DFT results

| formula | case | method | remark | r(Si_attacked–H_leaving) [Å] | distance between the attacked Si and the Br of the molecule [Å] | separation between the incoming molecule's Br and the transferred H [Å] | distance d between the departing hydrogen and the hydrogen being transferred [Å] |
|---|---|---|---|---|---|---|---|
| hydrogenated amorphous silicon carbonitride (a-SiCN:H, 21 at.% H, Si₄₆N₃₂C₂₆H₂₈ cell) | reaction Si-H + HBr → Si-Br + H2 of one molecule with one Si-H bond, at one 1.49 Å bond picked for a low product, with the attacked Si bonded to 1 H, 2 N and 1 C, and the leaving H to 1 Si, with the molecule beside it, before it reacts | r2SCAN+rVV10 | the glass is a bond-switching model | 1.49 | 3.97 | 1.46 | 1.30 |